Calculated properties

r2SCAN meta-GGA gives the neutral point defect La_i in La8P3NTe4 (space group R-3m) (32-atom cell, μi = μi(pure element)) a formation energy E_f of 3.10 eV.
r²SCAN+SOC gives the neutral point defect Va_Al (site 1 of 4) in ordered Sr0.75Ca0.25Al2 (space group Cm) (36-atom cell, μi = μi(pure element)) (remark: doubtful: it includes the strain energy of another functional's geometry) a formation energy E_f of 1.37 eV.
r2SCAN meta-GGA gives the neutral point defect Va_Nb (site 2 of 2) in ordered HfTa0.5Nb1.5C3 (space group P-3m1) (48-atom cell, μi = μi(pure element)) (remark: doubtful) a formation energy E_f of 4.94 eV.
r2SCAN meta-GGA predicts that the neutral point defect Va_Sc (site 2 of 2) in BiSc2Se (space group R3m) (28-atom cell, μi = μi(pure element)) has a formation energy E_f of 1.68 eV.
PET-OMAD-S (machine-learned potential) predicts that the neutral point defect Ir_Rh in Rh3Ir3Ti2 (space group P-6m2) (24-atom cell, μi = μi(pure element)) has a formation energy E_f of -0.09 eV.
HSE06 hybrid DFT predicts that the neutral point defect Va_S (site 4 of 7) in ordered Cd0.125Zn0.875S0.875Se0.125 (space group P3m1) (48-atom cell, μi = μi(pure element)) has a formation energy E_f of 4.14 eV.
LAK gives a neutral Pt vacancy in SrPtO3 (space group Cmcm) (30-atom cell, from the pure elements) (remark: doubtful: it includes the strain energy of another functional's geometry) a formation energy E_f of 4.82 eV.
GGA-PBEsol predicts that a neutral Ga-on-Al antisite in InGa2AlAs4 (space group I-4) (32-atom cell, from the pure elements) has a formation energy E_f of 0.25 eV.